compound; symmetry; functional; nearest-neighbour Al–Se distance [angstrom]; nearest-neighbour Sb–Se distance [angstrom]; nearest-neighbour Sr–Se distance [angstrom]
Sr2AlSbSe5; Cmc21; r2SCAN+rVV10; 2.34; 2.63; 3.11